Al2PAs(110) slab [Pmn2_1], slab thickness = 13.6 Å by r²SCAN -> mean distance to the nearest neighbour 2.359 Å, distance between the film's outermost nuclei 11.94 Å, shortest distance between two atoms 2.245 Å
SnSi3C2Ge2(11-20) slab [P3m1], slab thickness = 5.5 Å by PBE -> mean distance to the nearest neighbour 2.030 Å, distance between the film's outermost nuclei 4.815 Å, shortest distance between two atoms 1.785 Å
PtNiCu2 [Cm], (010) surface, 4.0 Å film by PBEsol -> mean distance to the nearest neighbour 2.445 Å, distance between the film's outermost nuclei 2.593 Å, shortest distance between two atoms 2.281 Å
rutile TiO2 [P42/mnm], (001) surface, 4.4 Å film by PBEsol -> mean distance to the nearest neighbour 1.865 Å, distance between the film's outermost nuclei 2.857 Å, shortest distance between two atoms 1.849 Å
Cd3SSeTe [Imm2], (010) surface, 8.9 Å film by PBE -> mean distance to the nearest neighbour 2.620 Å, distance between the film's outermost nuclei 7.226 Å, shortest distance between two atoms 2.510 Å
BaSrBi [Imm2], (100) surface, 10.3 Å film by PBEsol -> mean distance to the nearest neighbour 3.424 Å, distance between the film's outermost nuclei 9.165 Å, shortest distance between two atoms 3.242 Å
AgCoAl [I4mm], (110) surface, 12.2 Å film by PBEsol -> mean distance to the nearest neighbour 2.452 Å, distance between the film's outermost nuclei 10.37 Å, shortest distance between two atoms 2.279 Å
HfTiN2(110) slab [P4/mmm], slab thickness = 6.5 Å by LDA -> mean distance to the nearest neighbour 2.107 Å, distance between the film's outermost nuclei 4.487 Å, shortest distance between two atoms 1.985 Å